compound & symmetry & system & method & remark & result \\
\hline
gas-phase dissociative ionization e⁻ + SnH3(NMe2) → SnH3 + NMe2⁺ (rearranged) + 2 e⁻ & - & - & PBE0-D3(BJ)//ωB97X-D3(BJ) & not checked against measurements & thermochemical threshold at 0 K 8.28 eV \\
Br-modified a-HfO2 (O → 2 Br, 0.8 per nm²), initially bare & - & recoil ejection of HfBr from the surface, 20.77 eV recoil along the outward surface normal applied to HfBr as a unit, bridging ligands included, 5 Hf-O and 1 Br-Hf surface bonds, Hf 1.65 Å beneath the topmost atom, 1.19 nm² supercell, T = 0 K, single MD trajectory, fragment taken as the kicked atoms with any ligands carried along, less any that detached & r2SCAN molecular dynamics & a learned potential made the glass & force pulling the departing fragment back at t = 14.45 fs 5.33 eV/Å; force pulling the departing fragment back at t = 28.78 fs 4.86 eV/Å; force pulling the departing fragment back at t = 43.64 fs 4.31 eV/Å; force pulling the departing fragment back at t = 58.91 fs 2.90 eV/Å; force pulling the departing fragment back at t = 76.95 fs 5.89 eV/Å; force pulling the departing fragment back at t = 95.16 fs 5.64 eV/Å \\
polar Pca2₁ phase of ZrO2 with 3.12 cat.% V and N on 1.56% of anion sites & - & stress-free, one Zr31VO63N SQS, monodomain, 1 = long axis, 3 = polarization direction with fluorite as the nonpolar reference & DFT (LDA) & not checked against measurements & elastic modulus C11 334 GPa; elastic modulus C22 361 GPa; elastic modulus C33 353 GPa; elastic modulus C23 110 GPa; elastic modulus C13 93 GPa; elastic modulus C12 121 GPa \\
2H-aluminium nitride & - & Tc at the Al position (TcAl), charge -1, spin 5/2, about C3v symmetry, nucleus: Al with 4 N at 1.85 to 1.90 Å, 3.07 Å from the atom with the most spin, mean of 3 alike & PBEsol on HSE06 geometries & the isotropic part lacks core polarization & ²⁷Al isotropic hyperfine coupling constant 3.32 MHz; ²⁷Al anisotropic hyperfine constant b (A∥ = a + 2b) 0.43 MHz \\
La,Y-codoped m-HfO2 (P21/c), 3.12% La and 3.12% Y per cation site, compensating V_O on 1.56% of O sites & - & fully relaxed, single Hf30LaYO63 SQS & r2SCAN+rVV10 & - & average clamped static dielectric constant 17.7; smallest principal component of the clamped static dielectric tensor 14.9; median principal value of the static relative permittivity tensor, constant strain 18.6; largest principal static dielectric constant at fixed strain 19.6 \\
antipolar Pbca phase of Hf0.5Zr0.5O2 with 12.5% cation-site Gd and 6.25% anion-site F substitution & - & fully relaxed, single Hf14Zr14Gd4O60F4 SQS & r2SCAN+rVV10 & not checked against measurements & smallest pseudocubic lattice constant 5.072 Å; second-longest pseudocubic lattice parameter 5.130 Å; longest edge of the pseudocubic cell 5.277 Å \\
a single Sb adatom at an A step (with a square microfacet) of Zn(0001) & - & - & transition-state theory on RPBE with r2SCAN+rVV10's prefactor & the same calculation in r2SCAN+rVV10 missed its lab check on barriers & single-path rate of adatom descent at the step via the hopping mechanism at 25 °C 8.4e+10 s⁻¹ \\
reaction Sc(Me-amd)Cp2* → Sc(Me-amd)(Cp)* + (Cp)* on Al/Sc-terminated Al3Sc(111) precovered with 3.4 C2H5 per nm² & - & 2.03 nm² cell, Me-amd: N,N'-dimethylacetamidinate & optB88-vdW//rev-vdW-DF2 & the same calculation in rev-vdW-DF2 missed its lab check on clean surfaces' barriers & activation energy (Ea) relative to the adsorbed reactant state 1.12 eV \\
amorphous SiO2 grafted with 4.1 Si-CH3 per nm² & - & one impact of a neutral 25 eV Ar atom, incident along the normal, on a line that passes 0.98 Å from H 1.2 Å above the top and 1.54 Å from H 1.4 Å above the top, slab at 0 K, at the moment of the greatest force on the projectile & RPBE on r2SCAN geometries & not checked against measurements; one trajectory, not a mean; a learned potential made the glass & system potential energy measured from that of the unperturbed target and the free projectile 11.44 eV \\
α-aluminium oxide & R-3c, rhombohedral & Co at the Al position (CoAl), spin state with total moment 0 μB for defect charge 0 and 1 μB for defect charge -1, metastable form of the defect at charge -1 & HISS & a lower electronic state was found; such barriers missed their lab check, and real ones can be far lower & Marcus barrier for electron capture in charge state 0 2.09 eV; classical activation energy for hole capture at charge -1, from the CC diagram 1.20 eV; Marcus barrier for hole capture in charge state -1 1.02 eV \\
gaseous InMe(vinyl) & - & name: methyl(vinyl)indium & binary-encounter-Bethe (BEB) theory on G0W0 levels//ωB97X-D3(BJ) & not checked against measurements & Maxwellian electron-impact ionization rate coefficient at Te = 2 eV 8.5e-16 m³/s; Maxwellian electron-impact ionization rate coefficient at Te = 3 eV 4.8e-15 m³/s; Maxwellian electron-impact ionization rate coefficient at Te = 5 eV 2.4e-14 m³/s; Maxwellian electron-impact ionization rate coefficient at Te = 10 eV 1.1e-13 m³/s \\
bare Pd(111) & - & surface Pd atom (bonded to H and 9 Pd; level with the adsorbate-free surface's top heavy atom; one of 6 alike) beside reacted SiH4 (split into SiH (on Pd) and 3 × H (on Pd)), coverage 0.95 per nm² & r2SCAN+rVV10 & other products may be lower & bond length d(Pd-H) 1.77 Å; shortest Pd-Pd bond distance 2.70 Å; Pd-Pd bond length (max) 2.79 Å \\
Mn adatom on Ir(110) & - & - & DFT-PBEsol & - & energy change on exchange with a surface atom 0.388 eV \\
CH3OH* → CH3* + OH* on the Si-terminated ZrSi2(021) surface (c < a < b) & - & - & harmonic transition-state theory on optB88-vdW//rev-vdW-DF2 & the same calculation in rev-vdW-DF2 missed its lab check on barriers; a lower path, on which other bonds change too, may exist & lg(k_fwd/s⁻¹) at 200 °C 0.5; lg(k_fwd/s⁻¹) at 300 °C 2.8; lg(k_fwd/s⁻¹) at 400 °C 4.4; log10(k_rev/s⁻¹) at 300 °C, per site at unit coverages -16.6; log10 of the reaction probability per incident gas molecule at 300 °C -7.0 \\
a-InGaZnO4 (6.9 OH/nm²) & - & band of the bend of OH bonded to Ga and W (mixed with the symmetric Ga-O stretch of OH bonded to Ga and W; the 2nd highest in wavenumber of 3 such; one mode per cell) at the reacting site after the step O-WF5* + H2O → O-WF4(OH)* + HF (earlier: WF6 binds at O-H and loses F as HF), in-plane cell area of 1.2 nm² & r2SCAN+rVV10 & not checked against measurements; one small patch, and a learned potential made the glass; the product may have lower forms & integrated IR absorption intensity per cell, polarised along the surface normal 4.7 km/mol \\
amorphous gallium zinc oxide with an atomic Ga:Zn ratio of 5:1 & - & O atom (neighbours Ga at 1.83 Å (which has 5 O), Ga at 1.86 Å (4 O), Ga at 1.92 Å (4 O); 2.37 Å from the defect) at an O vacancy holding one H (charge -1; as H on metal; the missing O was bonded to 2 Ga and 1 Zn; nearest metals Ga at 1.4 Å, Ga at 1.8 Å, Zn at 2.8 Å, Ga at 3.2 Å and Ga at 3.3 Å) & HSE06 on r2SCAN geometries & such values missed their lab check; a learned potential made the glass; metals trap two of the electrons & ¹⁷O quadrupole coupling C_Q (eQV_zz/h) 5.55 MHz; EFG tensor asymmetry 0.28 \\
anatase TiO2 (I41/amd) doped with H on 1.56% of the O sites (9.1×10²⁰ cm⁻³) & - & without spin-orbit coupling, periodic arrangement of neutral dopant atoms, undoped bulk r2SCAN cell dimensions & LAK on r2SCAN geometries & not checked against measurements & host-core-aligned shift of the valence band maximum (VBM) with doping -0.049 eV; spectral weight retained by the valence band edge 95 %; fraction of the valence band edge state on hydrogen 0.0 %; conduction-band shift ΔEc relative to the undoped crystal, aligned at the host cores 0.034 eV; unfolded weight at the conduction band edge Ec 99 %; H character at the bottom of the conduction band 0.0 % \\
the aqueous cleavage of the Si-O bond of Si(OSiH3)3-OSiH3 (a cluster model of SiO2) by HF with H3PO4 & - & 3 further explicit waters, etchant at 1 mol/L, its parts already together, associative path & PBE0-D3(BJ)/SMD//B3LYP-D4 & this method missed its lab check & free energy of the product complex with respect to the isolated reactants at 25 °C 29.2 kJ/mol \\
cubic CoAl (cobalt monoaluminide) & Pm-3m, cubic & (110)[001] shear with a fixed superimposed hydrostatic pressure of 4 GPa, other stresses relaxed to their hydrostatic values, stress and strain in excess of the hydrostatic preload & RPBE & not checked against measurements & ideal shear strength τ_max (first peak of true stress vs. strain) 22.0 GPa; engineering shear strain γ at the ideal shear strength 28 % \\
H-terminated Si(001)-(2×1) under −1.5% in-plane strain & - & reaction H* + H* → H2(g) (recombinative desorption; both atoms leave one Si atom) with both atoms from the first of two neighbouring top atoms that aren't dimerised (SiH-H and SiH-H), A = 2.29 nm² per surface cell & rev-vdW-DF2//r2SCAN+rVV10 & not checked against measurements & reaction energy with products still adsorbed 1.72 eV \\
ZrAl & Cmcm & antisite disorder, long-range order parameter 0.00, where 1 is ordered and 0 random & DFT-PBEsol & the lattice partly rebuilt itself on relaxing; a cell changed shape, which a film might not allow & ρ 5.09 g/cc; volume change relative to the perfect crystal with the same number of lattice sites (uncertainty at least 0.5 percentage points) 0.5 % \\
amorphous Ga-Zn oxide (Ga:Zn = 1:5) & - & Zn atom (bonded to 4 O; 2.97 Å from the defect) at interstitial H (charge -1; as a hydroxyl; nearest metals Zn at 2.3 Å, Zn at 2.3 Å, Ga at 2.4 Å, Zn at 2.4 Å and Zn at 2.6 Å) & HSE06 on r2SCAN geometries & such values missed their lab check; a learned potential made the glass; it may ionize in a larger cell; metals trap two of the electrons, and in HSE06 such forms are almost never as stable as charge +1 & ⁶⁷Zn quadrupole coupling constant (C_Q) -18.7 MHz \\
bare wurtzite ZnO(10-10) & - & ordered monolayer of the carboxylic acid C8H8O2 (R-COOH → RCOO* + H*, R = benzyl, H* on a surface anion) & BEEF-vdW on rev-vdW-DF2 geometries & this kind of calculation missed its lab check & optimal packing density among 2.39, 2.98 and 3.98 (lowest energy per molecule) 2.39 molecules/nm² \\
the gas-phase reaction Hf(MeCp)2(CH3)2 + SiH(NH2)3 → HfH(MeCp)(CH3)2 + Si(NH2)3(cyclo[C(CH3)CHCHCHCH]) & - & second reactant: a molecular model of a hydride on nitride; surface modeled: silicon nitride & PW6B95-D3(BJ)//ωB97X-D3(BJ) & not checked against measurements & reaction enthalpy ΔHr (298 K) 205.8 kJ/mol \\